Simulation summary

We ran DFT (r2SCAN) on Tm3GeC (space group Cmcm) and found that its density ρ is 9.47 g cm⁻³ and its D(EF) is 0.41 per eV per atom. In the lab, VF3 (R-3c) shows a density of 3.363 g/cm³ (hexagonal) and a cohesive energy of 5.09 eV per atom (heats of formation). When VF3 (space group R-3c) is calculated with DFT (r2SCAN), the density ρ is 3.58 g cm⁻³, the formation energy with respect to competing phases is -122 meV per atom and the cohesive energy Ec is 5.11 eV atom⁻¹. We ran r2SCAN+U on CaGaTi(PO4)3 (space group R3c) and found that its density ρ is 3.24 g cm⁻³ and its formation energy with respect to competing phases is 1 meV per atom. When Ca4Ru6O19 (space group I23) is calculated with DFT (r2SCAN), the density ρ is 4.76 g cm⁻³, the formation energy with respect to competing phases is 60 meV per atom and the cohesive energy Ec is 5.17 eV atom⁻¹. We ran r2SCAN+rVV10 on BeSiP2 (space group I-42d) and found that its density ρ is 2.48 g cm⁻³, its formation energy with respect to competing phases is -153 meV per atom and its cohesive energy Ec is 4.40 eV atom⁻¹. When Ca3PbS4 (space group R-3m) is calculated with r2SCAN+rVV10, the density ρ is 3.99 g cm⁻³, the formation energy with respect to competing phases is 13 meV per atom and the cohesive energy Ec is 4.77 eV atom⁻¹. We ran r2SCAN+rVV10 on GeSiTe3 (space group C2/m) and found that its density ρ is 5.11 g cm⁻³, its formation energy with respect to competing phases is 73 meV per atom and its cohesive energy Ec is 3.28 eV atom⁻¹. When Sr4In3 (space group C2/c) is calculated with DFT (r2SCAN), the density ρ is 4.23 g cm⁻³, the formation energy with respect to competing phases is 55 meV per atom, the cohesive energy Ec is 2.51 eV atom⁻¹ and the D(EF) is 0.56 per eV per atom. When NiV2Se4 (space group C2/m) is calculated with r2SCAN+rVV10, the density ρ is 6.13 g cm⁻³, the formation energy with respect to competing phases is 14 meV per atom, the cohesive energy Ec is 4.47 eV atom⁻¹ and the D(EF) is 0.11 per eV per atom. When Ca2MnTiO5 (space group Ima2) is calculated with r2SCAN+U, the density ρ is 3.82 g cm⁻³ and the formation energy with respect to competing phases is 35 meV per atom. When PbZrO4 (space group P2/c) is calculated with r2SCAN+rVV10, the density ρ is 7.72 g cm⁻³, the formation energy with respect to competing phases is 39 meV per atom and the cohesive energy Ec is 5.79 eV atom⁻¹. We ran DFT-PBEsol on Li2PdGe (space group F-43m) and found that its density ρ is 5.97 g cm⁻³, its formation energy with respect to competing phases is -13 meV per atom and its D(EF) is 0.34 per eV per atom. In the lab, CaMg(PO4)F (C2/c) shows a density of 3.29 g/cm³ (isokite, measured specific gravity). We ran DFT (r2SCAN) on isokite (CaMg(PO4)F) and found that its density ρ is 3.26 g cm⁻³, its formation energy with respect to competing phases is -6 meV per atom and its cohesive energy Ec is 5.66 eV atom⁻¹. When Pd2Zn (space group I4/mmm) is calculated with DFT (r2SCAN), the density ρ is 10.79 g cm⁻³, the formation energy with respect to competing phases is 13 meV per atom, the cohesive energy Ec is 3.68 eV atom⁻¹ and the D(EF) is 0.30 per eV per atom. We ran r2SCAN+U on BaGa2O(AsO4)2 (space group C2) and found that its density ρ is 4.73 g cm⁻³ and its formation energy with respect to competing phases is 78 meV per atom. We ran r2SCAN+U on Sr12Co10O27 (space group P1) and found that its density ρ is 5.28 g cm⁻³ and its formation energy with respect to competing phases is 12 meV per atom. We ran r2SCAN+rVV10 on RuSn2 (space group I4/mcm) and found that its density ρ is 9.68 g cm⁻³, its formation energy with respect to competing phases is 61 meV per atom, its cohesive energy Ec is 4.68 eV atom⁻¹ and its D(EF) is 0.57 per eV per atom. When Sc5O5N (space group C2/m) is calculated with DFT (r2SCAN), the density ρ is 4.14 g cm⁻³, the formation energy with respect to competing phases is 47 meV per atom, the cohesive energy Ec is 6.85 eV atom⁻¹ and the D(EF) is 0.25 per eV per atom. We ran r2SCAN+D4 on As2Te2S (space group R-3m) and found that its density ρ is 5.63 g cm⁻³ and its formation energy with respect to competing phases is 35 meV per atom. When 2H-BaNiO3 is calculated with DFT (r2SCAN), the density ρ is 6.13 g cm⁻³, the formation energy with respect to competing phases is -106 meV per atom and the cohesive energy Ec is 5.00 eV atom⁻¹. When TiCrIr2B2 (space group P-62m) is calculated with DFT (r2SCAN), the density ρ is 12.41 g cm⁻³, the formation energy with respect to competing phases is 46 meV per atom, the cohesive energy Ec is 6.46 eV atom⁻¹ and the D(EF) is 0.31 per eV per atom. We ran DFT (r2SCAN) on La2YC (space group P-3m1) and found that its density ρ is 5.22 g cm⁻³, its formation energy with respect to competing phases is 177 meV per atom, its cohesive energy Ec is 4.96 eV atom⁻¹ and its D(EF) is 0.71 per eV per atom. When PtPb2 (space group I4/mcm) is calculated with DFT (r2SCAN), the density ρ is 14.15 g cm⁻³, the formation energy with respect to competing phases is 61 meV per atom, the cohesive energy Ec is 3.94 eV atom⁻¹ and the D(EF) is 0.48 per eV per atom. When CuIn3Se5 (space group C2221) is calculated with DFT (r2SCAN), the density ρ is 5.44 g cm⁻³, the formation energy with respect to competing phases is 7 meV per atom and the cohesive energy Ec is 3.27 eV atom⁻¹. We ran r2SCAN+rVV10 on TaVC (space group P3m1) and found that its density ρ is 11.00 g cm⁻³, its formation energy with respect to competing phases is 58 meV per atom, its cohesive energy Ec is 7.59 eV atom⁻¹ and its D(EF) is 0.29 per eV per atom. Measurements on Li5AlO4 (phase not stated) find a density of 2.22 g/cm³. We ran DFT (r2SCAN) on Li5AlO4 (space group Pmmn) and found that its density ρ is 2.27 g cm⁻³, its formation energy with respect to competing phases is 5 meV per atom and its cohesive energy Ec is 4.67 eV atom⁻¹. We ran DFT (r2SCAN) on Dy2Y2Ir3 (space group I213) and found that its density ρ is 11.50 g cm⁻³, its formation energy with respect to competing phases is 87 meV per atom and its D(EF) is 0.45 per eV per atom. We ran r2SCAN+rVV10 on PrSmS3 (space group R-3) and found that its density ρ is 4.65 g cm⁻³ and its formation energy with respect to competing phases is 102 meV per atom. When Ba3InN (space group Imma) is calculated with rev-vdW-DF2, the density ρ is 5.32 g cm⁻³, the formation energy with respect to competing phases is 76 meV per atom and the D(EF) is 1.26 per eV per atom. When Ti2Tc3 (space group I4/mmm) is calculated with DFT (r2SCAN), the density ρ is 8.78 g cm⁻³, the formation energy with respect to competing phases is -22 meV per atom, the cohesive energy Ec is 6.13 eV atom⁻¹ and the D(EF) is 0.41 per eV per atom. When Sr2Ni(SeO3)3 (space group P-1) is calculated with r2SCAN+U, the density ρ is 4.54 g cm⁻³ and the formation energy with respect to competing phases is -8 meV per atom. Experimentally, SnS2 (P-3m1) has a cohesive energy of 3.49 eV per atom (heats of formation). Experimentally, SnS2 (α) has a density of 4.5 g/cm³. We ran r2SCAN+rVV10 on SnS2 (space group R-3m) and found that its density ρ is 4.38 g cm⁻³, its formation energy with respect to competing phases is -86 meV per atom and its cohesive energy Ec is 3.73 eV atom⁻¹.